DFT results

Q: What does mBEEF give for FeTaF6 [No. 225]?
A: The net magnetic moment μ is 0.38 μB/atom.

Task: estimate the DFT (LDA) result for Sc2MnAuC [No. 123] (at a pressure of 4 GPa) (remark: not the ground state).
Answer: net magnetic moment μ 0.32 μB/atom